Calculated properties

crystal; space group; case; theory; remark; result
SnTa2O6; C2/c; Ta-site vacancy (V(Ta)), growth conditions giving the lowest defect formation energy; r2SCAN with HSE06 band edges; -; "formation energy (charge -3, Fermi level at VBM) 9.62 eV; formation energy (charge -5, Fermi level at VBM) 11.59 eV"
vlodavetsite (Ca2Al(SO4)2ClF2·4H2O); -; (100) facet, top layer O, then O2H2; r2SCAN meta-GGA; -; surface energy 0.44 J/m²
Ba2Y2O5; C2/m; Mg dopant on an Y site (Mg(Y)); r2SCAN with HSE06 band edges; -; "zero-phonon line for electron capture in charge state 0 3.35 eV; structural relaxation energy after a defect of charge 0 captures an electron 1.25 eV; mean energy of the phonons coupled to electron capture by a center of charge 0 46 meV; lower-bound Huang-Rhys factor for capture of an electron by the defect with charge 0 27.0; classical barrier for nonradiative electron capture in the 0 charge state 0.87 eV; peak photon energy emitted if electron capture by the 0 charge state is radiative 2.09 eV"
Sb2TeSe2; R3m; -; r2SCAN+rVV10 with HSE06 band edges; -; "p-type pinning energy E_pin(p) − E_VBM -0.25 eV; n-type doping limit below the CBM 0.24 eV"
ordered Hf0.25Ti0.75O2; P-1; pair of Hf_Ti and Ti_Hf antisite defects, charge: 0; r2SCAN meta-GGA; -; energy cost of swapping two nearby atoms -0.15 eV
Cu2HgO4; I41/a; self-trapped electron; r2SCAN meta-GGA; no self-trapped carrier was found; polaron stabilization energy 0.00 eV
anatase titania; -; Li diffusing interstitially, 1+ charge state; RPA+ on r2SCAN's orbitals; this method missed its lab check; migration energy Em for 3D transport 0.57 eV
hafnium trisulphide (10-1) surface; P2_1/m; top layer S, then 2 S, from the bulk band edges; r2SCAN+rVV10; -; EA 4.55 eV